Simulation summary

With r²SCAN ΔSCF on r²SCAN+rVV10 geometries, we obtain for a C atom (in C5H3F6O2; bonded to 3 F and C; one of 2 alike) of reacted hexafluoroacetylacetone (enol) (turned into C5H3F6O2 (with H from the slab, on Si)) on Si(100)-(2×1) with two H atoms per dimer, one at each end (coverage = 0.85/nm2) (remark: its lab check passed, but had no case like this; other products may be lower) a binding energy Eb of the carbon 1s level with respect to the vacuum level of the surface without adsorbates (calibrated to one measured line) of 297.01 eV.
Calculations on a C atom (in a molecule with no bond to the surface; bonded to 2 H and 2 C; C-C 1.53 Å) of intact adsorbed BuPO3H2 on silanol-terminated SiO2 (α-cristobalite, (101) face) with 4.9 single ≡Si–OH sites per nm² (coverage = 0.61/nm2) with PBEsol ΔSCF on r²SCAN+rVV10 geometries (remark: its lab check passed, but had no case like this) yield a binding energy Eb of the carbon 1s level with respect to the vacuum level of the surface without adsorbates (calibrated to one measured line) of 290.68 eV.
With r²SCAN ΔSCF on r²SCAN+rVV10 geometries, we obtain for a C atom (in C2F3O2; bonded to 3 F and C) of reacted CF3COOH (split into C2F3O2 (on Al) and H (on O)) on clean α-Al2O3(0001) (coverage = 0.73/nm2) (remark: its lab check passed, but had no case like this; other products may be lower; less sure, as electrons probably drifted into a level that the hole pulls down) a binding energy Eb of the carbon 1s level with respect to the vacuum level of the surface without adsorbates (calibrated to one measured line) of 298.04 eV.
With RPBE ΔSCF on r²SCAN+rVV10 geometries, we obtain for a C atom (bonded to H, 2 C and Hf; one of 10 alike) of intact adsorbed HfCp2Cl2 on Ru(0001), with a quarter layer of O in hcp hollows (2×2) (coverage 0.99 per nm²) (remark: its lab check passed, but had no case like this) a C 1s core-level binding energy relative to EF (calibrated against one experimental peak) of 284.38 eV.
Calculations on a C atom (bonded to 3 H and C; C-C 1.50 Å) of intact adsorbed acetylacetone (enol) on pristine Ir(111) (coverage = 0.98/nm2) with r²SCAN ΔSCF on r²SCAN+rVV10 geometries (remark: its lab check passed, but had no case like this) yield a C 1s core-level binding energy relative to EF (calibrated against one experimental peak) of 284.35 eV.
With HSE06 ΔSCF on r²SCAN+rVV10 geometries, we obtain for a C atom (bonded to 3 H and N; one of 4 alike) of intact adsorbed Hf(NEtMe)4 on bare monoclinic-phase HfO2 (-111) substrate (coverage = 0.76/nm2) (remark: its lab check passed, but had no case like this) a binding energy Eb of the carbon 1s level with respect to the vacuum level of the surface without adsorbates (calibrated to one measured line) of 290.11 eV.
With RPBE ΔSCF on r²SCAN+rVV10 geometries, we obtain for a C atom (bonded to H, N and C, and to Mo of the surface; one of 2 alike) of intact adsorbed pyrrole on bare Mo(110) (coverage 0.89 per nm²) (remark: its lab check passed, but had no case like this) a C 1s core-level binding energy relative to EF (calibrated against one experimental peak) of 284.78 eV.
With PBEsol ΔSCF on r²SCAN+rVV10 geometries, we obtain for a C atom (bonded to H and 2 C, and to W of the surface) of intact adsorbed Ru(EtCp)2 on bare W(110) (coverage 0.88 per nm²) (remark: its lab check passed, but had no case like this; partly dissociated, with a bond stretched by over 18%) a C 1s core-level binding energy relative to EF (calibrated against one experimental peak) of 283.96 eV.